[ωB97M-V//ωB97X-D3(BJ)] the gas-phase dissociation Ga(NH2)(NHtBu)2⁻ → Ga(NH2)(NHtBu) + NHtBu⁻ (remark: not checked against measurements; the ion is at best metastable): dissociation energy at 0 K = 2.73 eV
[ωB97M-V//ωB97X-D3(BJ)] the gas-phase dissociation Nb(O)HEt2⁺ (rearranged) → Nb(O)HEt⁺ + C2H5 (remark: not checked against measurements): dissociation energy at 0 K = 2.91 eV
[ωB97M-V//ωB97X-D3(BJ)] gas-phase dissociation SeMe(OtBu)⁺ → Se(OtBu)⁺ + CH3 (remark: not checked against measurements): dissociation energy at 0 K = 3.02 eV
[ωB97M-V//ωB97X-D3(BJ)] gas-phase dissociation PdCl2(cod)⁻ (rearranged) → PdCl2⁻ + cod, cod: 1,5-cyclooctadiene (remark: not checked against measurements; far from the other functionals): dissociation energy at 0 K = 0.55 eV
[ωB97M-V//ωB97X-D3(BJ)] gas-phase dissociation Cr(CO)5(NCMe)⁻ (in loosely held pieces) → Cr(CO)4(NCMe)⁻ (rearranged) + CO, NCMe: acetonitrile (remark: not checked against measurements; the double hybrid and the other functionals disagree; the ion may have a lower form): dissociation energy at 0 K = 1.38 eV
[ωB97M-V//ωB97X-D3(BJ)] gas-phase dissociation BMe2(acac)⁺ → BMe2⁺ + acac, acac: acetylacetonato (remark: not checked against measurements): dissociation energy at 0 K = 3.52 eV
[ωB97M-V//ωB97X-D3(BJ)] gas-phase dissociation Cu(thd)2⁺ → Cu(thd) + thd⁺ (rearranged), thd: 2,2,6,6-tetramethyl-3,5-heptanedionato (remark: not checked against measurements; a ground state's spin is unsure): dissociation energy at 0 K = 1.70 eV
[ωB97M-V//ωB97X-D3(BJ)] gas-phase dissociation As(NEt2)2(OH)⁺ → As(NEt2)2 + OH⁺ (remark: not checked against measurements): dissociation energy at 0 K = 9.40 eV
[ωB97M-V//ωB97X-D3(BJ)] gas-phase dissociation TeH(hmds)⁻ → TeH + hmds⁻, hmds: bis(trimethylsilyl)amido (remark: not checked against measurements): dissociation energy at 0 K = 0.66 eV
[ωB97M-V//ωB97X-D3(BJ)] the gas-phase dissociation P(iPr)3⁺ → P(iPr)2⁺ + iPr (remark: not checked against measurements): dissociation energy at 0 K = 2.55 eV
[ωB97M-V//ωB97X-D3(BJ)] gas-phase dissociation TeH(NEt2)⁻ (in loosely held pieces) → TeH + NEt2⁻ (remark: not checked against measurements): dissociation energy at 0 K = 1.66 eV
[ωB97M-V//ωB97X-D3(BJ)] gas-phase dissociation In(allyl)Me2⁻ → In(allyl)Me⁻ + CH3 (remark: not checked against measurements; a structure keeps a stray imaginary mode): dissociation energy at 0 K = 1.55 eV
[ωB97M-V//ωB97X-D3(BJ)] gas-phase dissociation LaCl2(SMe)⁺ (rearranged) → LaCl2 + SMe⁺ (rearranged) (remark: not checked against measurements): dissociation energy at 0 K = 3.35 eV